DFT results

crystal  symmetry  theory  remark  formation energy [eV/atom]
PbGeSi4  Imm2  DFT (PBEsol)  -  0.22
Hf$_3$Nb$_2$WN$_6$  Cmmm  DFT (PBEsol)  -  -1.37
PtCu2  P-3m1  DFT (PBEsol)  -  -0.10
Ba$_2$CuSe$_3$  P$\bar{6}$  DFT (PBE)  -  -1.05
ErNdFe$_{12}$P$_7$  P$\bar{6}$  DFT (PBE)  -  -0.70
Ru$_2$Al$_3$  I4/mmm  DFT (PBE)  -  -0.69
Mn$_2$CoNi$_5$  Pmmm  revPBE  doubtful: it includes the strain energy of another functional's geometry  -0.04
GaAlSe$_3$  R32  DFT-LDA  -  -0.63
InAlNSb  Cm  vdW-DF-cx  -  -0.28
Ag$_3$Cu$_3$Sn$_2$  Pm  r2SCAN meta-GGA  doubtful: it includes the strain energy of another functional's geometry  0.07
BeZnSeTe  P3m1  PBE+D3(BJ)  -  -0.50
PdPtNi2O4  C2/m  DFT-LDA  -  -0.98
AuCuNiSn  F$\bar{4}$3m  DFT (PBEsol)  -  0.05
ordered LiBr$_{0.5}$I$_{0.5}$  R3m  PET-OMat-S (machine-learned potential)  -  -1.50
TmNiAs  F$\bar{4}$3m  DFT (PBEsol)  -  -0.78
LiAgO  F-43m  r2SCAN meta-GGA  -  -0.72